Simulation summary

PET-OMAD-S (machine-learned potential) run on Hf2GeSiTe8 [Pmmm] finished: formation enthalpy = -0.2 eV atom⁻¹